DFT results

compound, symmetry, functional, formation energy [eV per atom]
Sc2CoSrS6, "C2/m, #12", DFT-r2SCAN, -1.68